compound  symmetry  method  calculated electronic band gap [eV]
rhombohedral In$_{3}$Sc$_{5}$N$_{8}$  #166  PBEsol  1.07
tetragonal KCsTe  #131  LDA  1.39